First-principles data

| crystal | case | theory | remark | result |
|---|---|---|---|---|
| ZrCl<sub>4</sub> on OH/H-terminated Si(100)-(2×1), one of each per dimer, with the OH groups all on one side of the dimer row | intact molecule, surface coverage 0.85 nm^-2 | r²SCAN+rVV10 | - | closest bonding distance of adsorbate Zr to surface O 2.39 Å; largest-magnitude change in Zr-Cl bond length on adsorption (signed) 0.079 Å |
| Zr(NMe2)4 adsorbed on hydroxylated monoclinic HfO2(-111), with 2.3 terminal OH, 2.3 bridging OH and 2.3 H2O per nm² | intact molecule, surface coverage 0.76 nm^-2 | r²SCAN+rVV10 | at best metastable, as a reacted form is lower in r2SCAN+rVV10 | closest bonding distance of adsorbate Zr to surface O 2.22 Å; closest bonding distance of adsorbate N to surface Hf 2.35 Å; O-H(surf)···N hydrogen bond length (shortest, H···N) 1.61 Å; largest-magnitude change in Zr-N bond length on adsorption (signed) 0.279 Å; largest-magnitude change in C-N bond length on adsorption (signed) 0.037 Å; largest-magnitude change in C-H bond length on adsorption (signed) -0.017 Å |
| ZrCl4 adsorbed on TiN(111), with a full layer of O in the places of the next N, and H on one O in three | coverage 1.08 per nm², intact | vdW-DF2 | an idealized termination | closest bonding distance of adsorbate Zr to surface O 2.10 Å |
| clean alpha-phase Al<sub>2</sub>O<sub>3</sub>(0001) substrate after ZrCl<sub>4</sub> adsorption | intact molecule, surface coverage 0.73 nm^-2 | r²SCAN+rVV10 | - | closest bonding distance of adsorbate Zr to surface O 2.08 Å; closest bonding distance of adsorbate Cl to surface Al 2.25 Å; largest-magnitude change in Zr-Cl bond length on adsorption (signed) 0.309 Å |
| Zr(NEtMe)4 adsorbed on bare β-Ga2O3(010) | coverage 0.49 per nm², intact | r²SCAN+rVV10 | partly dissociated, with a bond stretched by over 18%; the surface is metastable, as it has a lower form; a bond of the surface opens | closest bonding distance of adsorbate Zr to surface O 2.06 Å; closest bonding distance of adsorbate N to surface Ga 1.93 Å; largest-magnitude change in Zr-N bond length on adsorption (signed) 0.512 Å; largest-magnitude change in C-N bond length on adsorption (signed) 0.052 Å; largest-magnitude change in C-H bond length on adsorption (signed) -0.020 Å |
| Zr(NMe2)4 adsorbed on Si0.5Ge0.5(100), with OH on each dimer's Si and H on its Ge, on alternate sides of the row | intact molecule, surface coverage 0.82 nm^-2 | r²SCAN+rVV10 | one random arrangement of the alloy; at best metastable, as a reacted form is lower in r2SCAN+rVV10 | closest bonding distance of adsorbate Zr to surface O 2.23 Å; closest bonding distance of adsorbate N to surface Si 1.89 Å; largest-magnitude change in Zr-N bond length on adsorption (signed) 0.272 Å; largest-magnitude change in C-N bond length on adsorption (signed) 0.038 Å |